DFT results

orthorhombic Si2N2O (Cmc2_1, No. 36), pair made of a substitutional aluminum impurity at the silicon site and a substitutional boron impurity at the silicon site, charge 0, spin 1, about C1 symmetry, nucleus: N with 1 B at 1.58 Å, 1 Si at 1.77 Å and 1 Al at 1.93 Å, with the most spin by DD-PBE0 on HSE06 geometries -> isotropic ¹⁴N hyperfine coupling a 14.7 MHz, axial ¹⁴N hyperfine coupling b (A∥ = a + 2b) 20.0 MHz, quadrupole coupling eQVzz/h of ¹⁴N 4.85 MHz, net spin on the atom (in its Voronoi cell) 0.855 electrons
wurtzite AlN (P63mc), S on N's site next to Si on Al's site, charge +1, spin 1/2, about Cs symmetry, nucleus: N with 1 Si at 1.78 Å and 3 Al at 1.93 Å, 1.78 Å from the atom with the most spin by r2SCAN on HSE06 geometries (remark: in a test radical the isotropic part was over 25% off the all-electron value) -> isotropic ¹⁴N hyperfine coupling a 29.0 MHz, axial ¹⁴N hyperfine coupling b (A∥ = a + 2b) 1.99 MHz
ordered Hf0.5Zr0.5O2 (Pc, No. 7), pair made of a substitutional nitrogen impurity at the oxygen site and a substitutional tungsten impurity at the hafnium site, polar orthorhombic phase, Hf and Zr in alternate (001) planes, charge 0, spin 1/2, on the O site with 2 Hf and 1 Zr at a mean 2.11 Å, about C1 symmetry, nucleus: N with 1 W at 1.77 Å, 1 Hf at 2.26 Å and 1 Zr at 2.33 Å, part of the defect, 1.77 Å from the atom with the most spin by r2SCAN on HSE06 geometries (remark: in a test radical the isotropic part was over 25% off the all-electron value) -> isotropic ¹⁴N hyperfine coupling a -4.23 MHz, axial ¹⁴N hyperfine coupling b (A∥ = a + 2b) 1.40 MHz
GaN, pair made of a substitutional boron impurity at the gallium site and a substitutional manganese impurity at the gallium site, charge -1, spin 5/2, about C1 symmetry, nucleus: N with 3 Ga at 1.91 Å and 1 Mn at 2.08 Å, 2.08 Å from the atom with the most spin by PBEsol on HSE06 geometries -> isotropic ¹⁴N hyperfine coupling a 1.76 MHz, axial ¹⁴N hyperfine coupling b (A∥ = a + 2b) 0.41 MHz, quadrupole coupling eQVzz/h of ¹⁴N -1.38 MHz, net spin on the atom (in its Voronoi cell) 0.093 electrons
monoclinic ZrO2 (P21/c), N on O's site next to Ta on Zr's site, charge -1, spin 1/2, on the O site with 4 Zr at a mean 2.21 Å, about C1 symmetry, nucleus: N with 1 Ta at 2.11 Å and 3 Zr at 2.12 to 2.19 Å, part of the defect, 2.11 Å from the atom with the most spin by HSE06 -> isotropic ¹⁴N hyperfine coupling a -3.93 MHz, axial ¹⁴N hyperfine coupling b (A∥ = a + 2b) 1.13 MHz, quadrupole coupling eQVzz/h of ¹⁴N 0.70 MHz, field-gradient asymmetry η 0.60, net spin on the atom (in its Voronoi cell) 0.029 electrons, net s spin on the atom (in its PAW sphere) -0.002 electrons
h-BN (P6_3/mmc, No. 194), pair made of a substitutional oxygen impurity at the nitrogen site and a substitutional silicon impurity at the boron site, at the measured lattice, charge +1, spin 1/2, about Cs symmetry, nucleus: N with 2 B at 1.43 to 1.44 Å and 1 Si at 1.68 Å, 1.68 Å from the atom with the most spin, mean of 2 alike by PBEsol on HSE06 geometries -> isotropic ¹⁴N hyperfine coupling a 17.3 MHz, axial ¹⁴N hyperfine coupling b (A∥ = a + 2b) 3.63 MHz, quadrupole coupling eQVzz/h of ¹⁴N -1.21 MHz, net spin on the atom (in its Voronoi cell) 0.066 electrons
sapphire (Al2O3), pair made of a substitutional nitrogen impurity at the oxygen site and interstitial copper, charge -1, spin 1/2, about C1 symmetry, nucleus: N with 4 Al at 1.86 to 2.01 Å and 1 Cu at 1.93 Å, part of the defect, 3.79 Å from the atom with the most spin by r2SCAN on HSE06 geometries (remark: this charge is never the stable one; in a test radical the isotropic part was over 25% off the all-electron value) -> isotropic ¹⁴N hyperfine coupling a 5.63 MHz, axial ¹⁴N hyperfine coupling b (A∥ = a + 2b) 0.71 MHz
β-Si3N4 (P63/m), interstitial Ag, charge 0, spin 1/2, about C3h symmetry, nucleus: N with 3 Si at 1.73 to 1.74 Å, 5.42 Å from the atom with the most spin, mean of 6 alike by PBEsol on HSE06 geometries -> isotropic ¹⁴N hyperfine coupling a 2.29 MHz, axial ¹⁴N hyperfine coupling b (A∥ = a + 2b) 0.10 MHz, quadrupole coupling eQVzz/h of ¹⁴N -2.21 MHz, net spin on the atom (in its Voronoi cell) 0.004 electrons
monoclinic HfO2 (P2_1/c, No. 14), pair made of a substitutional titanium impurity at the hafnium site and interstitial nitrogen, charge +2, spin 1/2, about C1 symmetry, nucleus: N with 2 O at 1.35 to 1.36 Å, 3 Hf at 2.43 to 2.93 Å and 1 Ti at 2.59 Å, part of the defect and with the most spin by r2SCAN on HSE06 geometries (remark: in a test radical the isotropic part was over 25% off the all-electron value) -> isotropic ¹⁴N hyperfine coupling a 62.7 MHz, axial ¹⁴N hyperfine coupling b (A∥ = a + 2b) 42.9 MHz
monoclinic InGaZnO4 (P2/m, No. 10), pair made of a substitutional nitrogen impurity at the oxygen site and a substitutional nitrogen impurity at the oxygen site, Ga and Zn ordered in rows, charge +2, spin 1, on the O site with 2 Ga and 2 Zn at a mean 1.99 Å and the O site with 3 In and 1 Zn at a mean 2.12 Å, about C1 symmetry, nucleus: N with 1 N at 1.29 Å, 1 Zn at 2.01 Å and 1 In at 2.22 Å, part of the defect and with the most spin by PBEsol on HSE06 geometries (remark: the ground state is unsure) -> isotropic ¹⁴N hyperfine coupling a 11.0 MHz, axial ¹⁴N hyperfine coupling b (A∥ = a + 2b) -11.7 MHz, quadrupole coupling eQVzz/h of ¹⁴N 0.85 MHz, net spin on the atom (in its Voronoi cell) 0.887 electrons